Computed values

- InGaZnO4 with an amorphous structure, In atom (bonded to 6 O; 3.94 Å from the defect) at interstitial H (charge -1; as H on metal; nearest metals Zn at 1.6 Å, Zn at 1.8 Å, In at 2.7 Å, In at 2.7 Å and Zn at 3.2 Å): HSE06 on r2SCAN geometries (remark: such values missed their lab check, which had only other elements; a learned potential made the glass; usually not the lowest form at this charge; includes a lasting rearrangement of the glass) indium-115 quadrupolar coupling C_Q -119 MHz